Simulation summary

According to r²SCAN+rVV10, IrCa2Ba [Cmcm] has a ρ × λ (worst axis) of 30.7 ×10⁻¹⁶ Ω m².